Simulation summary

Compound & Case & Method & Remark & Result \\
\hline
hydrogen interstitial (H_i) in the vicinity of the Si(001)–SiO₂ interface (structural model 2) & depth 0.1 Å in Si (interface 2), bonded to 2 Si in charge state +1 and to 1 Si in charge state -1 & r2SCAN & one site in one model; one charge is only metastable; the same calculation in HSE06 missed its lab check & transition level above valence band of Si (0/-1) 0.91 eV \\
Si₄O₅N₂/Si(001) interface with a nearby nitrogen vacancy & 1.9 Å deep in the a-Si₄O₅N₂ layer measured from interface 2, bonded to 3 Si & HISS & one site in one model; one charge is only metastable; the defect moves or rebonds away from this site; the same calculation in HSE06 missed its lab check & transition level above valence band of Si (+1/-1) 1.94 eV \\
interstitial H atom near the interface of a Si₃N₄ layer on Si(001) & bonded to 1 N (charge +1) or 1 Si (charge -1), 1.0 Å into Si from interface 1 & r2SCAN & one site in one model; the same calculation in HSE06 missed its lab check & transition level above valence band of Si (+1/-1) 0.51 eV \\
a Si dangling bond (backed by two Si and one O) near the interface of HfSiO4 on Si(001) & 0.7 Å into the Si from interface 1, the upper (001) face of Si against HfSiO4 & HISS & one site in one model; the same calculation in HSE06 failed its lab check & transition level above valence band of Si (+1/0) 0.49 eV; transition level above valence band of Si (0/-1) 1.40 eV \\